Computed values

S3SeTe2Zr3 (P31m, no. 157) | r²SCAN+D3(BJ)-ATM | formation energy from the elements -1.6 eV per atom
Ni2RhSc (P4/mmm, no. 123) | HSE06 (remark: doubtful: it relaxed to a cell whose proportions differ from the given one's by over 8%) | near-Fermi-level density of states (DOS, window half-width ≈ 0.4 eV) 0.271 states/eV per atom | DOS spin polarization near E_F -22.50 % | max. atomic spin moment m_s 0.791 μB
W5Al (P4/mmm), on the lattice of Cr5Al | r2SCAN | near-Fermi-level density of states (DOS, window half-width ≈ 0.2 eV) 0.706 states/eV per atom
β-MnNi, +1.6% [110] uniaxial strain | HSEsol | total magnetic moment per atom 2.5 Bohr magnetons per atom
AlBiInSb (Pmm2, no. 25) | HSE06 | formation energy from the elements -0.1 eV per atom
magnesium metasilicate (R3c, no. 161) | PBEsol | average electron effective mass 0.43 m₀
CNTa2 (P3m1, no. 156), under biaxial strain of -3% in the (0001) plane | PBEsol | minimum optical phonon frequency ω_min at the Γ point (imaginary modes negative) 66.56 cm⁻¹
silver(III) oxide (Fdd2, no. 43) | r2SCAN | Debye temperature from elastic constants 337.9 K